{"compound": "Zr2AlGe3 (zirconium aluminum germanide)", "space_group": "Amm2, orthorhombic", "method": "r2SCAN", "dip position in the reflection spectrum [nm]": 660, "R_min at the reflectivity dip [%]": 50}
{"compound": "SrNi2GeAs", "space_group": "I4mm, tetragonal", "method": "r2SCAN", "dip position in the reflection spectrum [nm]": 670, "R_min at the reflectivity dip [%]": 47}